First-principles data

Na₄LiSbO₅ (Cm) by r2SCAN meta-GGA -> energy of mixing from Li5SbO5 and Na5SbO5 in the C2/m structure 36.42 meV/atom
Na₃Li₂SbO₅ (Cm) by AM05 (remark: doubtful: it includes the strain energy of another functional's geometry) -> energy of mixing from Li5SbO5 and Na5SbO5 in the C2/m structure 30.05 meV/atom